compound & system & functional & remark & result \\
\hline
parallel bilayer of H-WTe2 on GaS in AbbA BcB stacking & sites lettered from the bottom, anions in capitals, strained to a common lattice & optB86b-vdW & not checked against measurements & valence band maximum relative to the vacuum above -4.894 eV; conduction band minimum relative to the vacuum above -3.897 eV \\
outward diffusion of O at the Ru(10-10) surface & the most weakly bound atom of an adsorbed layer of 10.1 O atoms/nm² (7 per cell), with the others left on the surface, from its most stable site up to 2.15 Å deep to that on the surface & RPBE on rescaled rev-vdW-DF2 geometries & not checked against measurements; a lower route may have been missed; the saddle leads to a state with another adatom moved; not the effective barrier, as the route passes a lower minimum that would trap the atom & energy of the saddle point relative to the starting site (without zero-point energy) 0.31 eV \\